Task: estimate the TASK result for a Ga dangling bond (back-bonds to two As and one O) near Al2O3 on In0.5Ga0.5As(001) with a cation-terminated surface (0.3 Å into In0.5Ga0.5As from its cation-terminated (001) underside, which forms interface 2 with Al2O3) (remark: one site in one model; one charge is only metastable; its depth differs with its charge; the same calculation in HSE06 failed its lab check on Si and SiC).
Answer: E(+1/-1) − EV, with EV of In0.5Ga0.5As 1.03 eV and E(0/-1) − EV, with EV of In0.5Ga0.5As 1.01 eV

Task: estimate the r2SCAN+rVV10 result for the band of the rock of CH3 bonded to C (mixed with the rock of CH3 bonded to N; the highest in wavenumber of 3 such; 3 modes per cell) at the reacting site after the step N-H* + Hf(NEtMe)4 → N-Hf(NEtMe)3* + HNEtMe on AlN(10-10), with one NH2 on each top Al and one H on each top N (0.9 nm² cell) (remark: noisy force constants; the product may have lower forms).
Answer: ω_harm (lowest mode of the band) 1059 1/cm and highest harmonic frequency in the band 1101 1/cm